{"compound": "wurtzite-structure Al0.75Sc0.25N with 8.33% of its cation sites occupied by La", "system": "(0001) film, -2% epitaxial strain, one Al32Sc12La4N48 SQS supercell", "method": "r²SCAN+rVV10", "mean Born effective charge of Al (perpendicular to c) [e]": 2.63, "mean Born effective charge of Al (along c) [e]": 2.74, "mean Born effective charge of La (perpendicular to c) [e]": 3.82, "mean Born effective charge of La (along c) [e]": 3.87, "mean Born effective charge of Sc (perpendicular to c) [e]": 3.11, "mean Born effective charge of Sc (along c) [e]": 3.27}
{"compound": "wurtzite-type AlN", "system": "(0001) thin film under 0% biaxial strain", "method": "r²SCAN+rVV10", "mean Born effective charge of Al (perpendicular to c) [e]": 2.53, "mean Born effective charge of Al (along c) [e]": 2.68, "mean Born effective charge of N (perpendicular to c) [e]": -2.53, "mean Born effective charge of N (along c) [e]": -2.68}